DFT results

monoclinic Ga2O3, Mo dopant on a Ga site, charge +1, spin 1, on the Ga site with 6 O at a mean 2.00 Å, about C1 symmetry, nucleus: Ga with 6 O at 1.92 to 2.12 Å, 3.12 Å from the atom with the most spin
functional: DD-PBE0 on HSE06 geometries
e²qQ/h for ⁶⁹Ga: 10.1 MHz
site spin magnetisation (Voronoi-cell integration): 0.008 electrons

wurtzite GaN in #186, Sn dopant on a Ga site next to the N vacancy, charge +1, spin 1/2, about C1 symmetry, nucleus: Ga with 3 N at 1.92 to 1.96 Å, with the most spin
functional: r2SCAN on HSE06 geometries
e²qQ/h for ⁶⁹Ga: 41.6 MHz
site spin magnetisation (Voronoi-cell integration): 0.176 electrons